{"compound": "Si-CH3-terminated amorphous SiO2 (4.1 groups per nm²)", "system": "reaction Mo(CO)6 → Mo(CO)5* + CO, A = 1.45 nm², P = 10 Pa", "method": "transition-state theory on HSE06-D3(BJ)//r2SCAN+rVV10", "remark": "r2SCAN+rVV10 missed its lab check on sticking probabilities; may include the release of crowding strain; one patch of a glass that a learned potential made; the slab may have a lower form", "Ea(from adsorbed state, 250 °C) in the Arrhenius rate law [eV]": 1.32, "log10(k/s⁻¹) from the adsorbed state at 250 °C": 1.0, "lg(k_rev/s⁻¹), T = 250 °C": 9.1, "log10 of the fraction of impinging molecules that react at 250 °C": -10.4}
{"compound": "amorphous WO3 with 4.1 OH per nm² (a model of tungsten's native oxide)", "system": "reaction O-H* + Ru(EtCp)2 → O-Ru(EtCp)* + EtCpH (Ru(EtCp)2 = bis(ethylcyclopentadienyl)ruthenium), 1.46 nm² cell, gas at 10 Pa", "method": "transition-state theory on r2SCAN+rVV10", "remark": "this method missed its lab check on sticking probabilities; a lower path may exist; one patch of a glass that a learned potential made", "Ea(from adsorbed state, 250 °C) in the Arrhenius rate law [eV]": 1.03, "lg(A/s⁻¹) for the forward reaction of the adsorbed reactant, T = 250 °C": 12.8, "log10(k/s⁻¹) from the adsorbed state at 250 °C": 2.8, "lg(k_rev/s⁻¹), T = 250 °C": 10.8, "log10 of the fraction of impinging molecules that react at 250 °C": -7.9}
{"compound": "bare TiN(100)", "system": "reaction RuO4 → RuO3* + O* at a full inhibitor layer of 1,2,4-triazole (bound by triazole → C2H2N3* + ½ H2; 5.6 per nm²), less one molecule per cell,, 1.78 nm² cell, gas at 10 Pa", "method": "transition-state theory on optB88-vdW//r2SCAN+rVV10", "remark": "not checked against measurements; from a constrained structure, not a true saddle; with estimated vibrations", "Ea(from adsorbed state, 250 °C) in the Arrhenius rate law [eV]": 0.64, "log10(k/s⁻¹) from the adsorbed state at 250 °C": 7.0, "lg(k_rev/s⁻¹), T = 250 °C": 11.2, "base-10 logarithm of the per-site forward rate in s⁻¹ at 250 °C, assuming no reverse reaction": 4.3}
{"compound": "bare Cu(111) surface", "system": "reaction HfCp(NMe2)3 → Hf(C5H5)(NMe2)2* + NMe2* (HfCp(NMe2)3 = (cyclopentadienyl)tris(dimethylamido)hafnium) at a full inhibitor layer of 1-octanethiol (bound by OctSH → C8H17S* + ½ H2; 6.1 per nm²), A = 1.48 nm², P = 10 Pa", "method": "transition-state theory on r2SCAN+rVV10", "remark": "not checked against measurements; a surface atom is drawn up, over an unknown barrier; from a constrained structure, not a true saddle; its electronic state is in doubt; with estimated vibrations", "Ea(from adsorbed state, 250 °C) in the Arrhenius rate law [eV]": 4.69, "lg(A/s⁻¹) for the forward reaction of the adsorbed reactant, T = 250 °C": 9.8, "log10(k/s⁻¹) from the adsorbed state at 250 °C": -35.4, "log10 of the fraction of impinging molecules that react at 250 °C": -51.0}
{"compound": "Cu2O(100) with 5.6 bridging OH/nm² (model of native copper oxide)", "system": "reaction C2H5O* + H2 → EtOH + H* at a full inhibitor layer of ethanol (bound by EtOH + OH* → C2H5O* + H2O; 5.6 per nm²), A = 1.43 nm², P = 10 Pa", "method": "transition-state theory on rev-vdW-DF2//r2SCAN+rVV10", "remark": "r2SCAN+rVV10 missed its lab check on layers' densities and losses", "Ea(from adsorbed state, 250 °C) in the Arrhenius rate law [eV]": 1.19, "log10(k/s⁻¹) from the adsorbed state at 250 °C": -2.1, "lg(k_rev/s⁻¹), T = 250 °C": 9.2, "log10 of the fraction of impinging molecules that react at 250 °C": -14.1}
{"compound": "wurtzite-structure (B4) CoO(0001) with 5.7 bridging OH per nm², standing in for the native oxide of cobalt", "system": "reaction O-H* + HfCl4 → O-HfCl3* + HCl, A = 1.40 nm², P = 10 Pa", "method": "transition-state theory on r2SCAN+rVV10", "remark": "this method missed its lab check on sticking probabilities; includes a rearrangement of the surface; other bonds change too; the products lie above the transition state; the saddle covers only an earlier part of the step; the saddle covers only part of the step; with estimated vibrations", "Ea(from adsorbed state, 250 °C) in the Arrhenius rate law [eV]": 0.52, "lg(A/s⁻¹) for the forward reaction of the adsorbed reactant, T = 250 °C": 12.3, "log10(k/s⁻¹) from the adsorbed state at 250 °C": 7.3}
{"compound": "amorphous TiO2 with 4.1 OH per nm²", "system": "reaction O-H* + Ti(NMe2)4 → O-Ti(NMe2)3* + HNMe2 (Ti(NMe2)4 = tetrakis(dimethylamido)titanium) at a full inhibitor layer of acetic acid (bound by AcOH + OH* → C2H3O2* + H2O; 4.1 per nm²), less one molecule per cell,, 1.46 nm² cell, gas at 10 Pa", "method": "transition-state theory on optB88-vdW//r2SCAN+rVV10", "remark": "not checked against measurements; from a constrained structure, not a true saddle; one patch of a glass that a learned potential made; with estimated vibrations", "Ea(from adsorbed state, 250 °C) in the Arrhenius rate law [eV]": 0.17, "log10(k/s⁻¹) from the adsorbed state at 250 °C": 5.9, "lg(k_rev/s⁻¹), T = 250 °C": -1.8, "log10 of the fraction of impinging molecules that react at 250 °C": -3.4}
{"compound": "amorphous HfO2 with 6.7 OH/nm²", "system": "reaction C3H9OSi* + H2O → C3H10OSi + OH* at a full inhibitor layer of (diethylamino)trimethylsilane (bound by SiMe3(NEt2) + H* → SiC3H9* + C4H11N; 2.5 per nm²), A = 1.19 nm², P = 10 Pa", "method": "transition-state theory on r2SCAN+rVV10", "remark": "this method missed its lab check on layers' densities and losses; one patch of a glass that a learned potential made", "Ea(from adsorbed state, 250 °C) in the Arrhenius rate law [eV]": 0.72, "lg(A/s⁻¹) for the forward reaction of the adsorbed reactant, T = 250 °C": 12.0, "log10(k/s⁻¹) from the adsorbed state at 250 °C": 5.1, "lg(k_rev/s⁻¹), T = 250 °C": 12.6, "log10 of the fraction of impinging molecules that react at 250 °C": -4.0}
{"compound": "bare W(110) surface", "system": "reaction [C4H10O3P]H* + Hf(OtBu)4 → [C4H10O3P]Hf(OtBu)3* + tBuOH (Hf(OtBu)4 = tetrakis(tert-butoxo)hafnium) at a full inhibitor layer of butylphosphonic acid (bound by BuPO3H2 → PC4H10O3* + ½ H2; 5.4 per nm²), less one molecule per cell,, A = 1.48 nm², P = 10 Pa", "method": "transition-state theory on optB88-vdW//r2SCAN+rVV10", "remark": "not checked against measurements; a higher saddle may lie on the way; an inhibitor lifts off the surface, over an unknown barrier; an unconfirmed saddle; the reference layer relaxed to a lower form; with estimated vibrations", "Ea(from adsorbed state, 250 °C) in the Arrhenius rate law [eV]": 0.83, "log10(k/s⁻¹) from the adsorbed state at 250 °C": 1.8, "log10 of the fraction of impinging molecules that react at 250 °C": -9.1}
{"compound": "bare Ru(0001) surface", "system": "reaction Ru(tmm)(CO)3 → Ru(tmm)(CO)2* + CO* (Ru(tmm)(CO)3 = tricarbonyl(trimethylenemethane)ruthenium) at a full inhibitor layer of butanethiol (bound by BuSH → C4H9S* + ½ H2; 5.7 per nm²), A = 1.57 nm², P = 10 Pa", "method": "transition-state theory on r2SCAN+rVV10", "remark": "not checked against measurements; from a constrained structure, not a true saddle; the inhibitors move aside, over an unknown barrier; the top may be a constrained point on the way into the layer; with estimated vibrations", "Ea(from adsorbed state, 250 °C) in the Arrhenius rate law [eV]": 4.13, "lg(A/s⁻¹) for the forward reaction of the adsorbed reactant, T = 250 °C": 12.5, "log10(k/s⁻¹) from the adsorbed state at 250 °C": -27.3, "log10 of the fraction of impinging molecules that react at 250 °C": -42.1}
{"compound": "hydroxylated m-ZrO2(-111), bridging OH coverage 4.5 nm⁻²", "system": "reaction O-[C4H12NSi]* + Zr(NMe2)4 → O-Zr(NMe2)3* + [C4H12NSi]NMe2* (Zr(NMe2)4 = tetrakis(dimethylamido)zirconium) at a full inhibitor layer of bis(dimethylamino)dimethylsilane (bound by SiMe2(NMe2)2 + H* → SiC4H12N* + C2H7N; 2.3 per nm²), A = 1.33 nm², P = 10 Pa", "method": "transition-state theory on r2SCAN+rVV10", "remark": "not checked against measurements; from a constrained structure, not a true saddle; the reference layer relaxed to a lower form; with estimated vibrations", "Ea(from adsorbed state, 250 °C) in the Arrhenius rate law [eV]": 3.84, "lg(A/s⁻¹) for the forward reaction of the adsorbed reactant, T = 250 °C": 6.8, "log10(k/s⁻¹) from the adsorbed state at 250 °C": -30.2, "log10 of the fraction of impinging molecules that react at 250 °C": -44.3}
{"compound": "amorphous Si3N4, surface groups: 4.3 NH2/nm² + 4.3 NH/nm²", "system": "reaction NH2* + imidazole → N2C3H3* + NH3, A = 1.16 nm², P = 10 Pa", "method": "transition-state theory on optB88-vdW//r2SCAN+rVV10", "remark": "r2SCAN+rVV10 missed its lab check on sticking probabilities; its edge-sharing tetrahedra may be unusually reactive; one patch of a glass that a learned potential made; other bonds change too; the slab has a lower form; with estimated vibrations", "Ea(from adsorbed state, 250 °C) in the Arrhenius rate law [eV]": 1.64, "log10(k/s⁻¹) from the adsorbed state at 250 °C": -3.5, "lg(k_rev/s⁻¹), T = 250 °C": 0.2, "log10 of the fraction of impinging molecules that react at 250 °C": -12.1}
{"compound": "bare Mo(110) surface", "system": "reaction C2H5O* + H2O → EtOH + OH* at a full inhibitor layer of ethanol (bound by EtOH → C2H5O* + ½ H2; 5.9 per nm²), A = 1.54 nm², P = 10 Pa", "method": "transition-state theory on r2SCAN+rVV10", "remark": "this method missed its lab check on layers' densities and losses; a barrierless path may exist; includes a rearrangement of the surface; the reference surface relaxed to a lower form", "Ea(from adsorbed state, 250 °C) in the Arrhenius rate law [eV]": 0.01, "lg(A/s⁻¹) for the forward reaction of the adsorbed reactant, T = 250 °C": 12.9, "log10(k/s⁻¹) from the adsorbed state at 250 °C": 12.8}
{"compound": "amorphous Al2O3 with 7.2 OH per nm²", "system": "reaction O-H* + AlMe2(OiPr) → O-AlMe2* + iPrOH (AlMe2(OiPr) = isopropoxodimethylaluminium), 1.11 nm² cell, gas at 10 Pa", "method": "transition-state theory on rev-vdW-DF2//r2SCAN+rVV10", "remark": "this method missed its lab check on sticking probabilities; an unconfirmed saddle; includes a surface proton's move; one patch of a glass that a learned potential made; the slab has a lower form; with estimated vibrations", "Ea(from adsorbed state, 250 °C) in the Arrhenius rate law [eV]": 0.15, "log10(k/s⁻¹) from the adsorbed state at 250 °C": 12.2, "lg(k_rev/s⁻¹), T = 250 °C": 12.6}
{"compound": "silicon (100) surface, 2×1 dimer reconstruction, with one hydrogen atom on each dimer atom", "system": "reaction Si-H* + HfI4 → Si-I* + HfHI3, A = 1.18 nm², P = 10 Pa", "method": "transition-state theory on HSE06-D3(BJ)//r2SCAN+rVV10", "remark": "r2SCAN+rVV10 missed its lab check on sticking probabilities", "Ea(from adsorbed state, 250 °C) in the Arrhenius rate law [eV]": 0.86, "log10(k/s⁻¹) from the adsorbed state at 250 °C": 3.8, "lg(k_rev/s⁻¹), T = 250 °C": 7.4, "log10 of the fraction of impinging molecules that react at 250 °C": -7.5}
{"compound": "Mo native oxide, modeled as a-MoO3 with 4.1 OH/nm²", "system": "reaction [C4H9S]* + MoCl5 → Cl* + [C4H9S]MoCl4 at a full inhibitor layer of butanethiol (bound by BuSH + OH* → C4H9S* + H2O; 4.1 per nm²), A = 1.46 nm², P = 10 Pa", "method": "transition-state theory on optB88-vdW//r2SCAN+rVV10", "remark": "not checked against measurements; a lower path may exist; from a constrained structure, not a true saddle; one patch of a glass that a learned potential made; with estimated vibrations", "Ea(from adsorbed state, 400 °C) in the Arrhenius rate law [eV]": 1.43, "log10(k/s⁻¹) from the adsorbed state at 400 °C": 1.7, "log10 of the fraction of impinging molecules that react at 400 °C": -8.7}
{"compound": "bare Co(0001) surface", "system": "reaction Ru(EtCp)2 → C14H17Ru* + H* (by C-H scission; Ru(EtCp)2 = bis(ethylcyclopentadienyl)ruthenium) at a full inhibitor layer of 3-hexyne (bound by hexyne → C6H9* + ½ H2; 3.4 per nm²), less one molecule per cell,, A = 1.47 nm², P = 10 Pa", "method": "transition-state theory on r2SCAN+rVV10", "remark": "not checked against measurements; with estimated vibrations", "Ea(from adsorbed state, 250 °C) in the Arrhenius rate law [eV]": 0.88, "lg(A/s⁻¹) for the forward reaction of the adsorbed reactant, T = 250 °C": 13.1, "log10(k/s⁻¹) from the adsorbed state at 250 °C": 4.6, "lg(k_rev/s⁻¹), T = 250 °C": 5.5, "log10 of the fraction of impinging molecules that react at 250 °C": -6.8}
{"compound": "Si0.5Ge0.5(100), with OH on each dimer's Si and H on its Ge, on alternate sides of the row", "system": "reaction OH* + aniline → NHPh* + H2O, A = 1.22 nm², P = 10 Pa", "method": "transition-state theory on ωB97M-V//r2SCAN+rVV10", "remark": "r2SCAN+rVV10 missed its lab check on sticking probabilities; one random arrangement of the alloy; with estimated vibrations", "Ea(from adsorbed state, 250 °C) in the Arrhenius rate law [eV]": 1.55, "log10(k/s⁻¹) from the adsorbed state at 250 °C": -2.9, "lg(k_rev/s⁻¹), T = 250 °C": -0.4, "log10 of the fraction of impinging molecules that react at 250 °C": -13.9}
{"compound": "p(2×2) asymmetric-dimer structure of clean Ge(100)", "system": "reaction B2H6 → B2H5* + H*, A = 1.28 nm², P = 10 Pa", "method": "transition-state theory on optB88-vdW//r2SCAN+rVV10", "remark": "r2SCAN+rVV10 missed its lab check on sticking probabilities; a lower path may exist; other bonds change too", "Ea(from adsorbed state, 250 °C) in the Arrhenius rate law [eV]": 0.64, "log10(k/s⁻¹) from the adsorbed state at 250 °C": 6.1, "lg(k_rev/s⁻¹), T = 250 °C": 1.4, "base-10 logarithm of the per-site forward rate in s⁻¹ at 250 °C, assuming no reverse reaction": -1.1}